DFT results

According to GGA-PBE, TiO2 (P42/nmc) (on the lattice of ZrO2) has a lowest optical phonon at the zone centre (negative if imaginary) of -177.5 cm⁻¹, a mean electronic relative permittivity of 8.889 and a long-wavelength refractive index (mean over directions) of 2.981. Measurements on unstrained TiO2 (anatase, I41/amd) find a refractive index of 2.554 (at 589 nm). Measurements on unstrained TiO2 (rutile, P42/mnm) find an electronic permittivity of 7.37 (weighted mean over directions).